{"compound": "O-intercalated hcp Ru(0001) / hcp Ru(0001) junction at 7 O atoms per nm²", "system": "written bottom/top, parallel close-packed rows", "method": "r²SCAN", "remark": "an idealized interface; a lower structure may exist", "average QTAIM (Bader) charge of the interlayer O atoms [e]": -0.90, "nearest-neighbour O–Ru spacing (minimum) [Å]": 1.96}
{"compound": "~4 Å melt-quenched TiO barrier between hcp Ru(0001) contacts", "system": "lowest-energy of 3 small samples, layers listed bottom to top, close-packed rows parallel", "method": "r²SCAN", "remark": "a learned potential made the glass", "average QTAIM (Bader) charge of the interlayer O atoms [e]": -1.26, "average QTAIM (Bader) charge of the interlayer Ti atoms [e]": 1.82}